monoclinic CoNiCu3 (Cm, No. 8) / EAM (force field) / bulk modulus K: 136 GPa
hexagonal ScNi6Zn (P-6m2, No. 187) / SevenNet-l3i5 (machine-learned potential) / bulk modulus K: 168 GPa
Ag2FeCuP2O8 (P-4), on the lattice of Ag2FeCuAs2O8 / PET-OMat-S (machine-learned potential) (remark: doubtful: it relaxed to a cell whose proportions differ from the given one's by over 8%) / bulk modulus K: 39 GPa
monoclinic Hg4Cd2SeTe5 (Cm, No. 8) / Stillinger-Weber (force field) / bulk modulus K: 44 GPa